{"compound": "LiIn2SbS2", "space_group": "I-4m2", "system": "on the lattice of LiIn2AsS2", "method": "vdW-DF-cx", "calculated VBM–CBM gap [eV]": 0.0}
{"compound": "YPdGa2Al4", "space_group": "P4/mmm", "method": "HSE06", "calculated VBM–CBM gap [eV]": 0.0}